DFT results

When a two-dimensional crystal of NbCo2Te3 (space group P21/m, No. 11) (number of layers: 1) is calculated with HSEsol (remark: doubtful), the work function Φ is 4.53 eV. When the (11-20) facet of TaNb2C2 (space group R-3m, No. 166) (d_slab = 7.8 Å) is calculated with DFT-PBEsol, the work function Φ is 3.57 eV.